Simulation summary

crystal & space group & case & theory & remark & result \\
\hline
ZrCl₄ (zirconium chloride) & P2/c & - & PBE+D3(BJ) & doubtful & electron band mass 3.16 m_0 \\
MnFe₃ intermetallic & P4/mmm & - & rSCAN & - & net magnetization 1.90 μB per atom \\
Mo₂S₂SeTe & P3m1 & +2.4% biaxial strain in the (0001) plane & PBE+D3(BJ) & - & mean atomic volume 20.0 Å³ per atom \\
MnMo₃P₄ (manganese molybdenum phosphide) & P6̄m2 & - & MACE-MPA-0 (machine-learned potential) & - & mean atomic volume 13.7 Å³ per atom \\